Simulation summary

formula & case & functional & shortest intracluster W–W distance [Å] & shortest bond length to surface O [Å] & net Bader charge of the cluster [e] & net spin magnetisation of the cluster by Hirshfeld partitioning [Bohr magnetons] & metal–support adhesion energy of the whole cluster, with the free cluster held in its adsorbed shape (positive if bound) [eV] \\
\hline
adsorbed tungsten cluster of 5 atoms on clean monoclinic ZrO2(-111) & lowest flat-lying form & r²SCAN+rVV10 & 2.31 & 2.00 & 1.03 & 0.1 & 9.94 \\